SevenNet-0 (machine-learned potential) predicts that Co2Si-type Ni2Ge(001) (thickness t = 7.3 Å) has a surface energy per unit area of 1.4 J/m². DFT-r2SCAN predicts that HgMgSeTe(11-20) (R3m, no. 160) (thickness t = 4.4 Å) has a surface energy per unit area of 0.2 J/m². DFT-PBE gives Nb2WMo2 (Fmm2) a volume of 17 Å3/atom. BLYP predicts that Zn2Mg6BN (P4/mmm, no. 123) has a density of states N(E) averaged over approximately E_F ± 0.4 eV of 0.395 states/eV per atom. DFT-r2SCAN gives WSiC2(11-20) (P63mc, no. 186) (thickness t = 7.8 Å) (remark: doubtful: it includes the strain energy of another functional's geometry) a surface energy per unit area of 2.0 J/m². DFT (LDA) predicts that the (010) surface of ScTiN2 (Pmmn) (4.4 Å film) has a surface energy per unit area of 1.7 J/m². r2SCAN+D4 gives a neutral Cs vacancy in Cs2FCl (R-3m, no. 166) ((0001) biaxial strain ε = -1.2% (indexed on the ordered crystal's axes), 28 atoms per cell) a total spin moment m_s of the cell of 1 μ_B and a largest local spin magnetic moment μ_spin of 0.134 μ_B. PBEsol+D3 predicts that a P-on-C substitution (site 1 of 2) in SnC (P63mc, no. 186) (1 of 16 replaced) has a calculated widest band gap in the vicinity of the Fermi level of 0.456 eV and a calculated energy gap between occupied and unoccupied states of 0.000 eV. DFT-PBEsol predicts that In8PN3As4 (R3m, no. 160) has a density of 5.937 g/cc, an average nearest-neighbour interatomic distance of 2.331 Å, a length of lattice vector a of 7.918 Å, a c-axis lattice parameter of 19.95 Å, a mean P–neighbor distance (4 nearest neighbors) of 2.536 Å and a mean N–neighbor distance (4 nearest neighbors) of 2.270 Å. DFT-PBEsol gives a Cu-on-Sn substitution in a sheet of SnSb2Te4 (1 of 4 replaced) a WF of 4.9 eV. PET-OMAD-S (machine-learned potential) gives WTiO4 (Cmmm) a volume of 11 Å3/atom. vdW-DF2 gives a (100) film of MgSiO3 (about 10 Å thick (on the ordered crystal's own axes), with Ge for the outermost Si) an ionization potential of 7.0 eV. DFT (LDA) gives the neutral N interstitial in InHg (R-3m, no. 166) (supercell of 32 atoms) (remark: doubtful) a density of states N(E) averaged over approximately E_F ± 0.4 eV of 0.395 states/eV per atom. PBE0 gives a C-on-N substitution (site 4 of 6) in AlInN2 (Cm, no. 8) (1 of 18 replaced) a calculated energy gap between occupied and unoccupied states of 1.601 eV, a total spin moment m_s of the cell of 1 μ_B and a largest local spin magnetic moment μ_spin of 0.375 μ_B. DFT-PBE gives a slab cut parallel to the (111) plane of Cd3Mg (thickness ~10 Å, Zn replacing the outermost Cd atoms) (remark: doubtful) a density of states N(E) averaged over approximately E_F ± 0.2 eV of 0.484 states/eV per atom. DFT-r2SCAN gives an atomically thin sheet of MoSSe a conduction-band effective mass of 0.48 m_0. HSE03 predicts that a Sn-on-In substitution in Al2GaInN4 (P-42m, no. 111) (1 of 4 replaced) (remark: doubtful) has a total spin moment m_s of the cell of 0.008 μ_B and a largest local spin magnetic moment μ_spin of 0.000 μ_B. DFT-PBEsol predicts that a neutral O vacancy (next to 6 Zn) in ZnMgO2 (P-3m1, no. 164) (48-atom cell, μ_i = μ_i(pure element)) has a ΔE_f of 4.3 eV. DFT (LDA) predicts that CuPt-ordered In2PAs (R3m, no. 160) (remark: doubtful: it includes the strain energy of another functional's geometry) has an E_f of -0.2 eV per atom. DFT-PBE gives Ga3AlIn2N6 (Cm, no. 8) a density of 5.894 g/cc, an average nearest-neighbour interatomic distance of 1.981 Å, a length of lattice vector a of 12.20 Å, a b-axis lattice constant of 3.311 Å, a c-axis lattice parameter of 7.946 Å and an angle between the a and c axes of the conventional cell of 105.1 deg. PBE+D3(BJ) gives an atomically thin sheet of Sn2VS3Se3 (Cm, no. 8) (2L) a density of states N(E) averaged over approximately E_F ± 0.2 eV of 0.339 states/eV per atom, a spin polarization P close to the Fermi level of 65.00 % and a largest local spin magnetic moment μ_spin of 1.079 μ_B. DFT-r2SCAN predicts that the (10-10) surface of wurtzite InP (P63mc) (10.8 Å film) has an electron affinity of 3.9 eV. In the lab, InP (F-43m) shows an electron affinity of 4.4 eV (300 K). DFT-PBE gives rhombohedral Al4C3 a calculated lowest direct band-gap energy E_dir of 1.963 eV. HSEsol predicts that BiSb3Se3Te3 (Cm, no. 8) has a calculated widest band gap in the vicinity of the Fermi level of 0.306 eV and a calculated energy gap between occupied and unoccupied states of 0.306 eV. DFT-PBEsol predicts that HfC(11-20) (P63mc, no. 186) (thickness t = 9.4 Å) has an average nearest-neighbour interatomic distance of 2.148 Å, an extent of the slab's atomic coordinates along the surface normal of 7.653 Å and a shortest interatomic distance d_min of 2.126 Å. DFT-PBE gives a Cu-on-Zn substitution (next to 4 S) in Zn3Cd3S4Se2 (P3m1, no. 156) (1 of 9 replaced) a length of lattice vector a of 4.068 Å, a c-axis lattice parameter of 20.17 Å, a mean distance between the dopant and its 4 nearest neighbours of 2.384 Å and a ΔV_atom/V_atom of -0.711 %. DFT (LDA) predicts that NiCo2Si6(100) (Immm, no. 71) (thickness t = 3.8 Å) has a WF of 4.9 eV. PET-OMat-S (machine-learned potential) predicts that Co2Fe(0001) (P-3m1, no. 164) (thickness t = 6.2 Å) has a surface energy per unit area of 2.1 J/m². DFT-r2SCAN predicts that a La-on-Th substitution in α-ThSi2 (x_La = 10%) has a density of states N(E) averaged over approximately E_F ± 0.4 eV of 0.621 states/eV per atom. r2SCAN+D3(BJ) gives a neutral Ga vacancy in NbGaS2Se2 (Pm, no. 6) (supercell of 24 atoms) a total spin moment m_s of the cell of 0.999 μ_B and a largest local spin magnetic moment μ_spin of 0.214 μ_B. MACE-MPA-0 (machine-learned potential) predicts that the neutral Te self-interstitial in Pb2SeTe (R-3m, no. 166) (28-atom cell, μ_i = μ_i(pure element)) has a ΔE_f of 1.7 eV. DFT-PBEsol predicts that the (100) surface of Cs3Rb3Cl3IBr2 (Cmm2) (8.7 Å film) has an ionization potential of 5.1 eV.